{"compound": "(110)-oriented silicon with hydrogen surface termination outside the reaction site", "system": "band of the Si-H stretch of SiH bonded to Ge and two Si (one mode per cell) beside the reacting site before the step Si2H6(g) → Si2H5* + H* (at two bonded surface atoms (bare Si and bare Ge)), cell area 1.3 nm²", "method": "DFT (PBEsol)", "⟨d⟩ of the stretching bonds [Å]": 1.512}
{"compound": "amorphous InGaZnO_x (In/Ga/Zn molar ratio 3/2/1)", "system": "O atom (bonded to 2 In and 1 Ga at 1.86 to 2.09 Å), melt-quench model no. 6, without defects", "method": "r2SCAN with semicore states", "remark": "such values missed their lab check; a learned potential made the glass", "C_Q(¹⁷O) [MHz]": 4.88}
{"compound": "reactant complex of the gas-phase oxygen transfer Ir(hfac)(CO) + N2O → IrO(hfac)(CO) + N2", "system": "singlet; hfac: hexafluoroacetylacetonate", "method": "ωB97M-V//ωB97X-D3(BJ)", "remark": "not checked against measurements; strong spin-orbit coupling is left out", "enthalpy minus the summed enthalpies of the isolated reactants, all at 298 K [kJ mol⁻¹]": -133.3}
{"compound": "Ni(EtCp) adsorbed on Ni/Si-terminated NiSi(111) precovered with 1.3 (EtCp) per nm²", "system": "1.54 nm² cell", "method": "optB88-vdW//rev-vdW-DF2", "remark": "the same calculation in rev-vdW-DF2 missed its lab check on clean surfaces; the clean surface's cell may differ in width", "change in adsorption energy relative to the clean surface (positive = weaker binding) [eV]": 0.27}
{"compound": "α-quartz SiO2(0001) with 9.7 F per nm², after replacing 2.8 O per nm² by 2 F each", "system": "removal of one surface atom as SiF4(g), 1.44 nm² surface cell", "method": "rev-vdW-DF2//r2SCAN+rVV10", "remark": "not checked against measurements; an upper bound", "removal energy at the easiest site found, with any ligands taken from the surface [eV]": 1.60}
{"compound": "Cl diffusion along the Ir(111)/Si-terminated 3C-SiC(111) coincidence interface", "system": "coincidence-site match of 4:3 surface cells, θ = 30°, SiC strain 1.9%, 1.9%", "method": "RPBE", "remark": "the same calculation in r2SCAN missed its lab check; an idealized interface", "diffusion activation energy along [-101], including any defect formation [eV]": 3.45, "diffusion activation energy along [1-21], including any defect formation [eV]": 3.45, "minimum activation energy over directions, referenced to bulk diffusion [eV]": 0.47, "Qgb − Qv + E_seg (minimum over directions, E_seg < 0 for segregation) [eV]": -1.78}
{"compound": "aqueous-phase scission of the silicon–oxygen bond in Si(OSiH3)F2-OSiH3 (a molecular model for SiO2) by the F⁻ ion", "system": "6 extra explicit H2O, [etchant] = 1 M, associative pathway", "method": "r2SCAN-D4/SMD//B3LYP-D4", "remark": "this method missed its lab check; in ωB97M-V/SMD it lies below a neighboring minimum, so is no barrier from that side", "ΔG‡(TS1) vs. separated reactants (Si–F formation, 25 °C) [kJ mol⁻¹]": 10.4}
{"compound": "gas-phase dissociation MgCp(CF3)⁺ → MgCp + CF3⁺", "method": "ωB97M-V//ωB97X-D3(BJ)", "remark": "not checked against measurements", "reaction energy for dissociation at 0 K [eV]": 3.14}
{"compound": "amorphous InGaZnO_x (In/Ga/Zn molar ratio 2/1/1)", "system": "O atom (bonded to 1 In, 1 Ga and 1 Zn at 1.83 to 2.25 Å), melt-quench model no. 8, without defects", "method": "LAK on r2SCAN geometries", "remark": "such values missed their lab check; a learned potential made the glass", "C_Q(¹⁷O) [MHz]": 4.76}
{"compound": "monoclinic ZrO2", "system": "Sc_Zr center, charge +1, spin 1, about C1 symmetry, nucleus: O with 3 Zr at 2.04 to 2.23 Å, 2.65 Å from the atom with the most spin", "method": "PBEsol on HSE06 geometries", "remark": "a lower, rearranged state exists", "isotropic ¹⁷O HFCC [MHz]": -5.11, "axial component of the ¹⁷O hyperfine tensor, (A∥ − A_iso)/2 [MHz]": -6.83, "nuclear quadrupole coupling constant of ¹⁷O [MHz]": -1.61, "Voronoi spin population of the atom [electrons]": 0.107}
{"compound": "the aqueous cleavage of the Si-N bond of Si(OH)3-NHSi(OH)3 (a cluster model of silicon nitride) by HF2⁻ with NH4⁺", "system": "3 further explicit waters, etchant at 1 mol/L, its parts already together, an alternative to the lowest path found, associative path", "method": "ωB97M-V/SMD//B3LYP-D4", "remark": "this method missed its lab check; ωB97M-V's Si-N barriers are far below those from measured etch rates", "largest free energy barrier at 25 °C measured from the reactants or any preceding minimum [kJ mol⁻¹]": 51.8}
{"compound": "ZnInGaO4", "space_group": "R3m, #160", "system": "Fe_In center, ordered structure, neutral charge state, 5 unpaired electrons", "method": "r2SCAN + T-matrix", "remark": "not checked against measurements; leaves out scattering by the defect's spin or reorientation; the real, disordered material conducts heat much less well", "frequency of the lowest phonon-scattering resonance, sharp or broad, determined from scattering phase shifts [THz]": 3.3}
{"compound": "4H-SiC with a nitrided SiO2 dielectric on its polar faces", "system": "Si atom (bonded to 3 O at 1.59 to 1.65 Å and 1 N at 1.72 Å; 3.5 Å from the defect's centre; 1.7 Å into the amorphous SiO2 from the interface at the Si face (0001) of 4H-SiC) at interstitial H (charge +1; 1.4 Å into the amorphous SiO2 from the interface at the Si face (0001) of 4H-SiC) in a stack", "method": "PBEsol ΔSCF on HSE06 geometries", "remark": "atoms' shifts narrowly missed their lab check; one small model of the interface; the frozen core made Si's shifts 12% too large in test molecules; includes this model's interface dipole", "EB(Si 2p) − ⟨EB⟩(Si 2p inside defect-free 4H-SiC) [eV]": 2.22, "initial-state term of the Si 2p XPS chemical shift, measured from the mean peak position within the 4H-SiC of the defect-free model [eV]": 1.19, "Si 2p CLS, final-state part (ref. mean line inside defect-free 4H-SiC) [eV]": 1.03}
{"compound": "AlN", "system": "V_Al–Hf_Al, charge -1, spin 1/2, about C1 symmetry, nucleus: Al with 4 N at 1.87 to 1.89 Å, 1.87 Å from the atom with the most spin", "method": "HSE06 hybrid DFT", "remark": "the isotropic part lacks core polarization", "a_iso(²⁷Al) [MHz]": -29.6, "²⁷Al dipolar hyperfine coupling b (A∥ = a_iso + 2b) [MHz]": 1.33}
{"compound": "cyclo[CH2CH2CH2CHCHCH] adsorbed on Rh(100)", "method": "rev-vdW-DF2", "closest C(ads)–Rh(surf) contact [Å]": 2.13, "closest H(ads)–Rh(surf) contact [Å]": 2.00, "max. C-C bond length (adsorbate) [Å]": 1.53}
{"compound": "the gas-phase oxidative addition Ru(dmbd)(CO)2 + HBr → RuH(dmbd)Br(CO)2", "system": "dmbd: 2,3-dimethylbutadiene", "method": "ωB97M-V//ωB97X-D3(BJ)", "remark": "this method missed its lab check on transition metals' reaction enthalpies; the path may end in a higher isomer of the product", "enthalpy change of the reaction at 298 K [kJ mol⁻¹]": -115.5, "Gibbs free energy change for the reaction at 100 °C and 1 bar [kJ mol⁻¹]": -57.3, "Gibbs free energy change for the reaction at 200 °C and 1 bar [kJ mol⁻¹]": -41.7, "Gibbs free energy change for the reaction at 300 °C and 1 bar [kJ mol⁻¹]": -26.2, "Gibbs free energy change for the reaction at 400 °C and 1 bar [kJ mol⁻¹]": -10.9}
{"compound": "Co", "space_group": "Fm-3m, #225", "system": "Y_Co center", "method": "RPBE", "remark": "this method missed its lab check", "relaxation volume ΔV_rel [Å³]": 14.8, "strain derivative of the formation energy under tensile biaxial strain in the (111) plane [meV/%]": -254, "dE_f/dε (uniaxial stress ∥ [100], tensile ε > 0) [meV/%]": -47}
{"compound": "corundum (Al2O3)", "system": "Zr_Al–Mg_Al, charge +1, spin 1/2, about C1 symmetry, nucleus: O with 3 Al at 1.86 to 1.95 Å and 1 Mg at 2.10 Å, 2.71 Å from the atom with the most spin", "method": "DD-PBE0 on HSE06 geometries", "isotropic ¹⁷O HFCC [MHz]": -3.21, "axial component of the ¹⁷O hyperfine tensor, (A∥ − A_iso)/2 [MHz]": -3.64, "nuclear quadrupole coupling constant of ¹⁷O [MHz]": 2.92, "Voronoi spin population of the atom [electrons]": 0.018}
{"compound": "B3-type AlN with cation-site occupancies of 8.33% Mg and 4.17% V", "system": "stress-free, Al42Mg4V2N48 SQS supercell, one configuration", "method": "DFT (PBEsol)", "remark": "not checked against measurements", "E − Ewz [meV per formula unit]": 84.6}
{"compound": "2H-MoSe2", "space_group": "P63/mmc", "system": "Mn on Mo's site", "method": "r2SCAN+rVV10 with HSE06 band edges", "remark": "less sure for a partly filled d or f shell; this method missed its lab check", "E(0/-1) - E_VBM [eV]": 0.85, "E_CBM - E(0/-1) [eV]": 0.55}
{"compound": "Mg-substituted polar orthorhombic ZrO2 with Mg on 6.25% of cation sites and 3.12% of the O sites vacant to compensate it", "system": "film orientation (001), +2% biaxial strain, single quasi-random Zr30Mg2O62 supercell, lowest unconstrained path located for switching 32 formula units", "method": "HSE06 on r2SCAN+rVV10 geometries", "calculated energy gap (at the transition state) [eV]": 5.49}
{"compound": "hexagonal CdS", "system": "Au_Cd center", "method": "r2SCAN+rVV10", "unpaired-spin count for q = 0": 1, "unpaired-spin count for q = -1": 0.0}
{"compound": "N on O's site with added H near the interface of amorphous SiO2 on β-Ga2O3(-201)", "system": "3.1 Å into β-Ga2O3 from interface 1", "method": "r2SCAN meta-GGA", "remark": "one site in one model; not checked against measurements", "passivation reaction energy (negative if exothermic) exchanging atoms with H2 molecules (Fermi level at mid-gap of β-Ga2O3) [eV]": -1.45}
{"compound": "ZnO", "system": "C_O center, total magnetic moment 0 μB for q = +4 and 1 μB for q = +3", "method": "DD-r2SCAN", "remark": "the same atoms are lower as another defect; one charge is never the lowest (negative U); an unsure charge correction", "E(+4/+3) - E_VBM [eV]": 1.81, "E_CBM - E(+4/+3) [eV]": 1.54}
{"compound": "bare anatase TiO2(101)", "system": "Cl atom (bonded to Si; one of 5 alike) of intact adsorbed Si2Cl6, coverage 0.86 per nm²", "method": "r2SCAN on r2SCAN+rVV10 geometries", "remark": "at best metastable, as a reacted form is lower", "Cl Bader charge (ground state) [e]": -0.72, "Q_Bader of Cl (final state, incl. core-hole charge) [e]": 0.02, "extra electrons in the adsorbate's Bader volumes with the core hole relative to the ground state (overestimate of charge transfer)": 0.07, "full span of initial-state Cl 2p3/2 XPS shifts within the set of like atoms (highest − lowest) [eV]": 0.32}
{"compound": "HfC", "space_group": "Fm-3m, #225", "system": "Ir_Hf center", "method": "RPBE on r2SCAN geometries", "remark": "not checked against measurements", "defect formation energy of dissolved Ir, chemical potentials fixed by bulk Ir and bulk Hf [eV]": 4.38}
{"compound": "A-La2O3", "system": "V_O–N_O, net charge 0, spin state S = 1/2, lattice sites: O (6 × La, d_avg = 2.73 Å) and O (4 × La, d_avg = 2.39 Å), symmetry ~Cs", "method": "r2SCAN on HSE06 geometries", "combined contribution of all lanthanum atoms to the net spin magnetisation [electrons]": 0.75, "combined contribution of all nitrogen atoms to the net spin magnetisation [electrons]": 0.03, "combined contribution of all oxygen atoms to the net spin magnetisation [electrons]": 0.22}
{"compound": "amorphous In-Ga mixed oxide with a molar In-to-Ga ratio of 1:5", "system": "O atom (neighbours Ga at 1.83 Å (which has 4 O), Ga at 1.87 Å (4 O), Ga at 1.89 Å (4 O)), defect-free, melt-quenched sample 4, broadened by 1 eV, energy scale aligned to the experimental peak of ZnO", "method": "r2SCAN with half a core hole", "remark": "such values missed their lab check; a learned potential made the glass", "leading-edge position of the O K-edge XAS at σ_abs = 0.25 Mb [eV]": 533.43, "intensity-weighted mean energy of the O K-edge absorption (528–548 eV) [eV]": 539.50, "1st peak energy in O K-XANES (of 3 peaks) [eV]": 535.9, "photon energy of O K-edge absorption peak 2 of 3 [eV]": 539.9, "position of the 3rd of 3 oxygen K-edge X-ray absorption peaks [eV]": 545.7}
{"compound": "pre-reaction complex of the gas-phase ligand exchange TaF5 + Ga(CH3)3 → Ta(CH3)F4 + Ga(CH3)2F", "system": "spin multiplicity 1", "method": "r2SCAN-D4//ωB97X-D3(BJ)", "remark": "not checked against measurements", "enthalpy minus the summed enthalpies of the isolated reactants, all at 298 K [kJ mol⁻¹]": -28.1}
{"compound": "Ge", "space_group": "Fd-3m, #227", "system": "ordered alloy with silicon at a site fraction x = 1/16 on the germanium sublattice, F-43m Ge15Si cell, zero net charge, (111)[11-2] shear deformation with all other strains free to relax", "method": "r2SCAN meta-GGA", "true stress in shear at 1.4% strain [GPa]": 0.66, "true stress in shear at 3.5% strain [GPa]": 1.60, "true stress in shear at 7% strain [GPa]": 2.99, "true stress in shear at 10.5% strain [GPa]": 4.18, "true stress in shear at 14% strain [GPa]": 5.02, "true stress in shear at 17.5% strain [GPa]": 5.68}
{"compound": "W", "space_group": "Im-3m, #229", "system": "ordered alloy with aluminum at a site fraction x = 1/16 on the tungsten sublattice, W15Al (Pm-3m), neutral cell", "method": "DFT (PBEsol)", "average lattice parameter a referred to the host unit cell [Å]": 3.147}
{"compound": "Ni", "space_group": "Fm-3m", "system": "free-standing 0.49 nm thick (110) film, 4 atomic layers", "method": "r2SCAN on rescaled PBEsol geometries", "remark": "this method missed its lab check on elements' work functions", "work function [eV]": 4.21}